* zinc blende Si0.5Ge0.5, interstitial antimony atom (Sb_i), atomically ordered alloy, minimum-energy site along the migration pathway: r²SCAN (remark: a rival form or path lies close; not checked against measurements) algebraically smallest eigenvalue of P_ij, the elastic dipole tensor, in the -1 charge state with E_F at the valence-band edge (positive if the crystal expands) 5.5 eV, middle principal elastic dipole moment at charge -1, Fermi level at VBM (sign convention: positive expands the crystal) 6.5 eV, most positive principal value of the elastic dipole tensor for charge state -1, Fermi level pinned at the VBM (positive for an expansive defect) 30.7 eV
* ZnO, interstitial sodium atom (Na_i), ground-state configuration along the migration path: r²SCAN (remark: a rival form or path lies close; not checked against measurements) algebraically smallest eigenvalue of P_ij, the elastic dipole tensor, in the +1 charge state with E_F at the valence-band edge (positive if the crystal expands) 7.7 eV, middle principal elastic dipole moment at charge +1, Fermi level at VBM (sign convention: positive expands the crystal) 11.4 eV, most positive principal value of the elastic dipole tensor for charge state +1, Fermi level pinned at the VBM (positive for an expansive defect) 11.4 eV
* monoclinic HfO2 (space group P2_1/c), barium on the hafnium site (Ba_Hf), ground-state configuration in each charge state: HSE06 (remark: not checked against measurements) algebraically smallest eigenvalue of P_ij, the elastic dipole tensor, in the -2 charge state with E_F at the valence-band edge (positive if the crystal expands) 17.9 eV, middle principal elastic dipole moment at charge -2, Fermi level at VBM (sign convention: positive expands the crystal) 27.5 eV, most positive principal value of the elastic dipole tensor for charge state -2, Fermi level pinned at the VBM (positive for an expansive defect) 38.0 eV
* HfSiO4 (space group I41/amd), F on O's site, in its lowest form at each charge: r²SCAN (remark: not checked against measurements) algebraically smallest eigenvalue of P_ij, the elastic dipole tensor, in the +1 charge state with E_F at the valence-band edge (positive if the crystal expands) -1.3 eV, middle principal elastic dipole moment at charge +1, Fermi level at VBM (sign convention: positive expands the crystal) 1.1 eV, most positive principal value of the elastic dipole tensor for charge state +1, Fermi level pinned at the VBM (positive for an expansive defect) 4.7 eV
* bixbyite In2O3 (space group Ia-3), gallium on the indium site next to an interstitial hydrogen atom (Ga_In–H_i), ground-state configuration in each charge state: r²SCAN (remark: not checked against measurements) algebraically smallest eigenvalue of P_ij, the elastic dipole tensor, in the +1 charge state with E_F at the valence-band edge (positive if the crystal expands) -6.5 eV, middle principal elastic dipole moment at charge +1, Fermi level at VBM (sign convention: positive expands the crystal) -4.5 eV, most positive principal value of the elastic dipole tensor for charge state +1, Fermi level pinned at the VBM (positive for an expansive defect) -2.2 eV
* diamond cubic Si (space group Fd-3m), Sb on Si's site next to a vacancy of Si, in the lowest form on its migration path: HSE06 (remark: a rival form or path lies close; the same calculation in r2SCAN missed its lab check) algebraically smallest eigenvalue of P_ij, the elastic dipole tensor, in the -1 charge state with E_F at the valence-band edge (positive if the crystal expands) -22.5 eV, middle principal elastic dipole moment at charge -1, Fermi level at VBM (sign convention: positive expands the crystal) 0.3 eV, most positive principal value of the elastic dipole tensor for charge state -1, Fermi level pinned at the VBM (positive for an expansive defect) 0.3 eV
* AlN, interstitial carbon atom (C_i), ground-state configuration in each charge state: HSE06 (remark: not checked against measurements) algebraically smallest eigenvalue of P_ij, the elastic dipole tensor, in the +2 charge state with E_F at the valence-band edge (positive if the crystal expands) 8.5 eV, middle principal elastic dipole moment at charge +2, Fermi level at VBM (sign convention: positive expands the crystal) 8.5 eV, most positive principal value of the elastic dipole tensor for charge state +2, Fermi level pinned at the VBM (positive for an expansive defect) 30.6 eV
* InGaZnO4 (space group P2/m), aluminum on the gallium site next to nitrogen on the oxygen site (Al_Ga–N_O), ordered cation arrangement, most stable geometry at each charge q: DD-r²SCAN (remark: the pair may not be bound; the supercell may bias an open shell's anisotropy; not checked against measurements) algebraically smallest eigenvalue of P_ij, the elastic dipole tensor, in the 0 charge state (positive if the crystal expands) -1.9 eV, P_2 (q = 0), elastic dipole tensor eigenvalue with P_1 ≤ P_2 ≤ P_3 (positive for expansion) -0.8 eV, maximum eigenvalue of the elastic dipole tensor P_ij for q = 0 (positive = expansive) -0.4 eV